DFT results

CuK$_3$O$_4$ (space group Immm) was studied in r²SCAN, where its volumetric mass density equals 2.96 g cm⁻³, its energy relative to the most stable decomposition products equals 144 meV/atom and its cohesive energy equals 3.25 eV atom⁻¹.
IrRhMn (space group P4/mmm) was studied in r²SCAN, where its volumetric mass density equals 14.08 g cm⁻³, its energy relative to the most stable decomposition products equals 29 meV/atom, its cohesive energy equals 5.56 eV atom⁻¹ and its DOS at the Fermi level equals 0.85 per eV per atom.
Within r²SCAN, LuPd2Al (space group P63/mmc) is found to have a volumetric mass density of 9.57 g cm⁻³, an energy relative to the most stable decomposition products of 0 meV/atom, a cohesive energy of 4.99 eV atom⁻¹ and a DOS at the Fermi level of 0.56 per eV per atom.
Within r²SCAN+rVV10, CuY$_2$RbS$_4$ (space group Cmcm) is found to have a volumetric mass density of 4.10 g cm⁻³, an energy relative to the most stable decomposition products of -24 meV/atom and a cohesive energy of 5.18 eV atom⁻¹.
Within r²SCAN, Ti3PO2 (space group P-3m1) is found to have a volumetric mass density of 4.91 g cm⁻³, an energy relative to the most stable decomposition products of 360 meV/atom, a cohesive energy of 5.81 eV atom⁻¹ and a DOS at the Fermi level of 0.49 per eV per atom.
Within r²SCAN, SrTa2V2O11 (space group Cm) is found to have a volumetric mass density of 5.09 g cm⁻³, an energy relative to the most stable decomposition products of -4 meV/atom and a cohesive energy of 6.61 eV atom⁻¹.
Within r²SCAN, KMo3S3 (space group P63/m) is found to have a volumetric mass density of 4.68 g cm⁻³, an energy relative to the most stable decomposition products of -84 meV/atom and a cohesive energy of 4.75 eV atom⁻¹.
Within rev-vdW-DF2, POI$_2$Br (space group P$\bar{1}$) is found to have a volumetric mass density of 3.82 g cm⁻³ and an energy relative to the most stable decomposition products of 91 meV/atom.
Within r²SCAN+U, Fe$_2$AgNa$_3$O$_6$ (space group P$\bar{3}$m1) is found to have a volumetric mass density of 4.81 g cm⁻³ and an energy relative to the most stable decomposition products of 63 meV/atom.
Ag$_2$Se$_7$S$_8$ (space group C2) was studied in PBE, where its volumetric mass density equals 3.74 g cm⁻³, its energy relative to the most stable decomposition products equals 93 meV/atom and its cohesive energy equals 2.74 eV atom⁻¹.
RbLaHf2O6 (space group I-42m) was studied in r²SCAN, where its volumetric mass density equals 8.11 g cm⁻³, its energy relative to the most stable decomposition products equals 52 meV/atom and its cohesive energy equals 6.93 eV atom⁻¹.
Within PBE, Cu$_2$Ta$_3$Si$_2$ (space group I4/mmm) is found to have a volumetric mass density of 11.60 g cm⁻³, an energy relative to the most stable decomposition products of 107 meV/atom, a cohesive energy of 6.14 eV atom⁻¹ and a DOS at the Fermi level of 0.37 per eV per atom.
Within r²SCAN+rVV10, Fr$_2$GeRnF$_6$ (space group I4/mmm) is found to have a volumetric mass density of 6.19 g cm⁻³ and an energy relative to the most stable decomposition products of 35 meV/atom.
Within r²SCAN, alpha-LiFeO2-type lithium indium oxide is found to have a volumetric mass density of 5.86 g cm⁻³, an energy relative to the most stable decomposition products of -44 meV/atom and a cohesive energy of 4.36 eV atom⁻¹.
Within r²SCAN+rVV10, NaCs$_5$As$_2$ (space group R$\bar{3}$m) is found to have a volumetric mass density of 4.11 g cm⁻³ and a cohesive energy of 1.86 eV atom⁻¹.
LiCoNbO4 (space group P212121) was studied in r²SCAN+U, where its volumetric mass density equals 4.74 g cm⁻³ and its energy relative to the most stable decomposition products equals 15 meV/atom.
K2AgCuCl6 (space group P21/c) was studied in r²SCAN+rVV10, where its volumetric mass density equals 3.24 g cm⁻³, its energy relative to the most stable decomposition products equals 3 meV/atom, its cohesive energy equals 3.07 eV atom⁻¹ and its DOS at the Fermi level equals 0.15 per eV per atom.
manganese(II) bromide (space group P$\bar{3}$m1) was studied in r²SCAN+rVV10, where its volumetric mass density equals 4.64 g cm⁻³, its energy relative to the most stable decomposition products equals 31 meV/atom and its cohesive energy equals 3.33 eV atom⁻¹. Experiment gives MnBr2 (CdI2 type, P-3m1) a density of 4.385 g/cm³ (298 K, pycnometry in toluene) and a cohesive energy of 209.4 kcal/mol.
Within PBEsol, SnLiS$_2$ (space group Fd$\bar{3}$m) is found to have a volumetric mass density of 4.18 g cm⁻³ and a DOS at the Fermi level of 0.35 per eV per atom.
Cs2LiAs (space group Cmcm) was studied in r²SCAN, where its volumetric mass density equals 3.83 g cm⁻³, its energy relative to the most stable decomposition products equals -10 meV/atom and its cohesive energy equals 2.03 eV atom⁻¹.
Within r²SCAN+rVV10, LaOSe (space group Cmce) is found to have a volumetric mass density of 6.24 g cm⁻³, an energy relative to the most stable decomposition products of 25 meV/atom and a cohesive energy of 6.13 eV atom⁻¹.
NiRuAsO6 (space group P312) was studied in r²SCAN+U, where its volumetric mass density equals 5.96 g cm⁻³.
MnICl (space group Pmn2$_1$) was studied in r²SCAN+U+rVV10, where its volumetric mass density equals 4.36 g cm⁻³ and its energy relative to the most stable decomposition products equals 80 meV/atom.
Rb2GeF6 (space group P-3m1) was studied in r²SCAN, where its volumetric mass density equals 4.21 g cm⁻³, its energy relative to the most stable decomposition products equals -64 meV/atom and its cohesive energy equals 4.16 eV atom⁻¹.